formula	space group	case	method	remark	result
HfZrO4	Pc	W on Hf's site next to a vacancy of O, an ordered alloy, in its lowest form at each charge	hybrid DFT (HSE06)	an unsure charge correction; not checked against measurements	pressure coefficient of ε(+4/+3) − E_V -17 meV/GPa; pressure dependence of the (+4/+3) level depth below E_C, d(E_C − E_T)/dP 27 meV/GPa
TaF5* → TaF4* + F* step on Al-terminated Al3Ta(110) at a CH3CH(CH2)CH3 precoverage of 3.6 nm⁻²	-	supercell area of 1.4 nm²	harmonic transition-state theory on r2SCAN+rVV10//rev-vdW-DF2	the same calculation in rev-vdW-DF2 missed its lab check on clean surfaces' barriers; the layer rearranges into a higher form than its reference, and a lower one may exist; any barrier to entering the layer is left out; may be too fast, as any rise to the separated fragments isn't counted	decadic logarithm of the reactive sticking coefficient at 300 °C in the absence of blocking by the layer 0.0
the second transition state in the aqueous cleavage of the Si-O bond of Si(OSiH3)(OH)2-OSiH3 (a cluster model of SiO2) by OH⁻	-	4 further explicit waters, etchant at 1 mol/L, associative path; at this point: Si-O breaks	ωB97M-V/SMD//B3LYP-D4	-	Wiberg bond index of the Si–O bond to the leaving group 0.24; IAO partial charge of the central Si 1.87 e; IAO atomic charge on the departing O atom -1.04 e
non-crystalline In–Ga–Zn oxide with [In]:[Ga]:[Zn] = 3:1:1	-	O atom (neighbours In at 2.08 Å (which has 5 O), In at 2.20 Å (6 O), In at 2.22 Å (5 O), In at 2.34 Å (5 O); 2.47 Å from the defect) at an O vacancy (charge +2; the missing O was bonded to 3 In and 1 Zn; nearest metals In at 2.2 Å, In at 2.4 Å, Zn at 2.7 Å, In at 2.7 Å and Zn at 2.9 Å)	LAK ΔSCF on r2SCAN geometries	not checked against measurements; a learned potential made the glass; without the cell's charged background, about 0.2 eV higher per unit of positive charge	XPS chemical shift ΔE_b of the O 1s level relative to its mean in the defect-free film 0.51 eV